According to SevenNet-0 (machine-learned potential), NbTaV₂O₈ in Pm (remark: doubtful: the cell and its end members may not have kept one structure) has a ΔE_mix vs. P2/m NbV₃O₈ and P2/m NbTa₃O₈ of -122.5 meV per atom.
According to HSE06@PBE, Zn₃STe₂(010) surface in Cm (d_slab = 12.6 Å) has a theoretical minimum direct band gap of 2.213 eV.
At the rev-vdW-DF2 level, a Ta(Mo) center (site 2 of 2) in W₃Mo₂C₂P₃ in P3m1 (16.7% Ta-doped) shows an electronic density of states near the Fermi level (within about 0.4 eV) of 0.349 states/eV per atom.
At the GGA-PBEsol level, a Sb(Ge) center (site 1 of 2) in Si₈C₅Ge₃ in P4̄ (1-in-6 replacement) shows a substitutional energy of 1.33 eV.
At the vdW-DF-C09 level, Cu₂ZrP₂(0001) surface in P3̄m1 (d_slab = 6.1 Å) shows a vacuum work function of 4.47 eV.
According to GGA-PBEsol, TaSiC₂ in P3m1 has an E_form of 0.01 eV atom⁻¹.
At the RPBE level, MgMnGe in P4/nmm shows a magnetic moment of 0.70 μB/atom.
According to HSE06@PBE, a two-dimensional crystal of SnPtSe₄ has a conduction band minimum below the vacuum level of 4.38 eV.
At the GGA-PBE level, SnGe₃ in P4̄m2 shows a D_calc of 5.188 g/cm³, a ⟨dNN⟩ of 2.567 Å, an avg. distance from Ge to its 4 NNs of 2.577 Å and an avg. distance from Sn to its 4 NNs of 2.658 Å.
According to HSE06 hybrid DFT, a thin film exposing the (100) face of KMgBi (~7 Å thick, indexed on the ordered crystal's axes, outermost K replaced by In) has a theoretical minimum direct band gap of 0.502 eV.
At the GGA-PBE level, V substituting for Sn in HfSnO4 in P-4m2 (1 in 4) shows a substitutional energy of -1.60 eV.
At the DFT-LDA level, Ge₅SSeTe₃(010) surface in Cm (d_slab = 8.2 Å) shows a conduction band minimum below the vacuum level of 4.21 eV.